ordered GaP0.25As0.5Sb0.25 in Pmm2, no. 25
functional: GFN1-xTB (tight binding)
remark: without LO-TO splitting
highest zone-center phonon: 301 cm⁻¹